First-principles data

compound; symmetry; system; method; transition level ε(+/0) measured from the VBM [eV]; transition level ε(+/0) measured down from the CBM [eV]
orthorhombic tantalum nitride (Ta3N5); Cmcm, no. 63; Zn on the Ta site, on the 8f site with 6 N neighbours at a mean 2.09 Å; DD-RSH-CAM; 1.23; 1.07